Calculated properties

HSE06 gives a strontium-on-silver substitution (SrAg) in AgIr(SO4)2 in C2/m (remark: further charges may be stable) a charge-state transition level (+/0) referenced to the VBM of 2.48 eV and a charge-state transition level (+/0) under the CBM of 1.14 eV.
HSE06 predicts that antisite silicon on the phosphorus sublattice (SiP) in MgSiP2 in Pna2_1 (4a (0.1, 0.15, 0.4)) has a charge-state transition level (+/0) referenced to the VBM of 0.52 eV, a charge-state transition level (+/0) under the CBM of 2.02 eV, a charge-state transition level (0/−) referenced to the VBM of 1.13 eV and a charge-state transition level (0/−) under the CBM of 1.41 eV.
r2SCAN predicts that a scandium-on-silicon substitution adjacent to a nitrogen-on-carbon substitution (ScSi–NC) in 4H-SiC (remark: at or just beyond a band edge in HSE06) has a charge-state transition level (+/0) referenced to the VBM of -0.23 eV.
DD-RSH-CAM gives Sc on Ge's site in Sc2GeTe4 in C2/m a charge-state transition level (+/0) referenced to the VBM of 0.76 eV and a charge-state transition level (+/0) under the CBM of 0.00 eV.
r²SCAN with HSE06 band edges predicts that N on O's site in Na2PdO2 in Immm has a charge-state transition level (+/0) referenced to the VBM of 0.55 eV, a charge-state transition level (+/0) under the CBM of 2.56 eV, a charge-state transition level (0/−) referenced to the VBM of 2.08 eV and a charge-state transition level (0/−) under the CBM of 1.03 eV.
r2SCAN predicts that a vacancy of Zn next to interstitial H in InGaZnO4 in P2/m (an ordered alloy) (remark: the host may rearrange around v_Zn–H_i(+1)) has a charge-state transition level (+/−) referenced to the VBM of -0.18 eV.
HSE06 gives Li on Sr's site in Sr(NO3)2 in Pa-3 (remark: further charges may be stable) a charge-state transition level (0/−) referenced to the VBM of 1.10 eV and a charge-state transition level (0/−) under the CBM of 4.78 eV.
HSE06 predicts that a titanium vacancy defect (VTi) in Sr2CaTi3O9 in Pm (2c lattice site at (0.5, 0.25, 0.01) in reduced coordinates) (remark: further charges may be stable) has a charge-state transition level (2+/0) referenced to the VBM of 0.98 eV, a charge-state transition level (2+/0) under the CBM of 2.73 eV, a charge-state transition level (0/4−) referenced to the VBM of 1.45 eV and a charge-state transition level (0/4−) under the CBM of 2.26 eV.
HSE06 gives a chromium-on-aluminum substitution (CrAl) in Al7BN8 in Cm (Wyckoff site 4b, x = 0.34, y = 0.24, z = 0.17) a charge-state transition level (3+/2+) referenced to the VBM of 0.23 eV, a charge-state transition level (3+/2+) under the CBM of 4.83 eV, a charge-state transition level (2+/+) referenced to the VBM of 1.00 eV, a charge-state transition level (2+/+) under the CBM of 4.06 eV, a charge-state transition level (+/0) referenced to the VBM of 2.15 eV and a charge-state transition level (+/0) under the CBM of 2.91 eV.
HSE06 gives a magnesium-on-gallium substitution (MgGa) in Ga8SbAs7 in F-43m (16e site (0.62, 0.62, 0.62)) a charge-state transition level (0/−) referenced to the VBM of 0.03 eV and a charge-state transition level (0/−) under the CBM of 0.88 eV.
r²SCAN with HSE06 band edges gives a fluorine-on-oxygen substitution (FO) in scheelite-type ZrSiO4 (remark: further charges may be stable) a charge-state transition level (+/0) referenced to the VBM of 4.76 eV and a charge-state transition level (+/0) under the CBM of 1.22 eV.
DD-RSH-CAM predicts that interstitial H in MgSn2O3 in Pnma has a charge-state transition level (+/−) referenced to the VBM of 1.47 eV and a charge-state transition level (+/−) under the CBM of 0.42 eV.
r²SCAN with HSE06 band edges predicts that interstitial H in β-K2CO3 in C2/c has a charge-state transition level (+/−) referenced to the VBM of 3.43 eV and a charge-state transition level (+/−) under the CBM of 2.37 eV.
r²SCAN with HSE06 band edges gives a carbon-on-arsenic substitution (CAs) in chalcopyrite MgSiAs2 in I-42d (remark: further charges may be stable) a charge-state transition level (0/−) referenced to the VBM of 0.19 eV and a charge-state transition level (0/−) under the CBM of 1.62 eV.
HSE06 gives a zinc-on-indium substitution adjacent to a gallium-on-indium substitution (ZnIn–GaIn) in c-In2O3 a charge-state transition level (0/−) referenced to the VBM of 1.01 eV and a charge-state transition level (0/−) under the CBM of 1.60 eV.
HSE06 predicts that a samarium vacancy defect (VSm) in RbSmMo2O8 in Pbcn (remark: further charges may be stable; 4f levels left out) has a charge-state transition level (+/0) referenced to the VBM of 1.10 eV, a charge-state transition level (+/0) under the CBM of 4.00 eV, a charge-state transition level (0/−) referenced to the VBM of 2.37 eV, a charge-state transition level (0/−) under the CBM of 2.74 eV, a charge-state transition level (−/3−) referenced to the VBM of 2.49 eV and a charge-state transition level (−/3−) under the CBM of 2.62 eV.